When an O atom (bonded to 2 In and 2 Ga; 2.79 Å from the defect) at an O vacancy (charge +2; the missing O was bonded to 1 In, 1 Ga and 1 Zn; nearest metals Ga at 2.3 Å, In at 2.5 Å, Zn at 2.7 Å, Ga at 2.7 Å and Ga at 3.2 Å) in amorphous InGaZnO4 is calculated with r2SCAN (remark: such values missed their lab check; a learned potential made the glass), the quadrupole coupling C_Q of ¹⁷O is -3.40 MHz and the field-gradient asymmetry η is 0.69.